Calculated properties

Task: estimate the vdW-DF2 result for Cr(CO)6 adsorbed on bare W(110) (coverage 0.88 per nm², intact) (remark: at best metastable, as a reacted form is lower in r2SCAN+rVV10).
Answer: shortest bond from adsorbate C to surface W 2.18 Å